First-principles data

Crystal; Space group; System; Functional; Remark; Result
B_i at the t-MoSi2(110)/Ti(0001) commensurate interface; -; one solute atom per 0.71 nm², matched at 4:9 surface cells, rotated by 0.1°, Ti strained by 2.8% and 2.5%; PBEsol; "the same calculation in r2SCAN missed its lab check; an idealized interface, with no sites tried inside the Ti; a lower, rearranged form isn't counted; the conductor would break within itself first"; Rice-Wang embrittlement energy per solute atom, signed negative for embrittlers and positive for cohesion enhancers, solute ending up on the MoSi2 fracture surface 0.85 eV
lutetium-doped Hf0.5Zr0.5O2 in the polar Pca2_1 phase, Lu on 6.25% of cation sites with compensating V_O on 1.56% of O sites; -; (001) film at 0% biaxial strain, one quasi-random Hf15Zr15Lu2O63 cell, uniform polarization reversal with oxygen crossing the cation planes, through Pbcm; LDA; "the same calculation in r2SCAN+rVV10 missed its lab check; real films switch at far lower fields"; "intrinsic coercive field from max. dE/dP along the path, forward switching 18.5 MV/cm; ideal coercive field from the steepest point of the switching energy profile, backward 17.2 MV/cm"
substrate-free ZrO2 film 6 cation layers thick, cut parallel to the (-111) plane of the monoclinic P21/c crystal; -; bare, doped with 1 Y for Zr and 1 interstitial H per 44 Å² cell, dopants in the middle layers; r²SCAN+rVV10; not checked against measurements; "incorporation energy of Y from bixbyite Y2O3 and H2O, with monoclinic ZrO2 as by-product -0.023 eV per Y; absolute difference in vacuum-level step between the doped and undoped films 0.14 eV"
HfO2; Pca21; Mg on Hf's site next to Si on Hf's site, charge -2, C1 symmetry, local vibrational mode: the 2nd highest of 2, mainly a stretch of O-Si; r2SCAN; "the structure may be metastable in r2SCAN; may lie within the host's longitudinal optical band"; "normalized kinetic energy distribution (KED) weight in the mode for a neighboring O atom 1.69 Å away from the defect's Si 0.46; fraction of the mode's kinetic energy localized on the defect's Si atom 0.19; normalized kinetic energy distribution (KED) weight in the mode for a neighboring O atom 1.80 Å away from the defect's Si 0.02"
Ru; P63/mmc; interstitial N paired with Mo substituting for Ru, 96-site supercell, 4.28 Å apart, sharing 1 host neighbour, N beside 6 Ru; r2SCAN; "not checked against measurements; may not be converged with the k-mesh"; pair binding energy (positive when binding is favorable) 0.006 eV
(110)-oriented silicon with hydrogen surface termination outside the reaction site; -; band of the Si-H stretch of SiH bonded to Ge and two Si (one mode per cell) beside the reacting site before the step B2H6(g) → BH3* + BH3(g) (at two bonded surface atoms (bare Ge and bare Ge)), 1.3 nm² cell; rev-vdW-DF2; -; bond length averaged over the stretching bonds 1.511 angstrom
inelastic electron scattering off gas-phase NbCl5(tetrahydrofuran) yielding the ion pair NbCl4(tetrahydrofuran)⁺ + Cl⁻; -; thf: tetrahydrofuran; PBE0-D3(BJ)//ωB97X-D3(BJ); not checked against measurements; thermodynamic energy threshold E_thr at 0 K 6.44 eV
N vacancy close to the Si(111)/Si3N4 interface; -; 5.4 Å into the amorphous Si3N4 from interface 1, at a site bonded to 3 Si, Fermi level at the VBM of Si, against N2 molecules; HISS; "one site in one model; the defect moves or rebonds away from this site; not checked against measurements"; E_form(q = -1) 4.51 eV
gaseous InH(OiPr); -; name: hydrido(isopropoxo)indium; G0W0@ωB97X-D3(BJ)//ωB97X-D3(BJ); not checked against measurements; vertical ionization energy from occupied level 19 (counted from the HOMO, degenerate levels as one) 29.6 eV
CCHCHC adsorbed on Al-terminated Ni2Al3(10-11); -; -; rev-vdW-DF2; -; "net Bader charge of the adsorbate -4.21 e; ΔΦ upon adsorption (1 adsorbate per 1.21 nm²) -0.10 eV; top harmonic vibrational frequency of the adsorbed species 3022 cm^-1"
hexagonal GeO2; -; Al–Hf complex (Al_Ge–Hf_Ge), charge 0, spin 1/2, about C1 symmetry, nucleus: Ge with 4 O at 1.73 to 1.75 Å, 3.62 Å from the atom with the most spin; DD-PBE0 on HSE06 geometries; "HSE06, which gave the structure, may spread the hole too far; the sign means little, as η is near 1"; ⁷³Ge quadrupolar coupling constant 12.4 MHz
NH2-terminated α-cristobalite SiO2(101) at 4.9 NH2 nm⁻²; -; etch step (*O)3Si(OH) + H2O(g) → (*O)2Si(OH)2 + *OH (H2O breaking the Si-O back bond, with a neighbouring group of the surface as the proton's relay), 1.63 nm² cell; HSE06-D3(BJ)//r²SCAN+rVV10 with a ωB97M-V cluster correction; "not checked against measurements; the surface is metastable, as it has a lower form"; "binding energy of the reactant to the surface (negative if bound) -0.52 eV; product energy minus the sum of the isolated reactant energies 0.03 eV"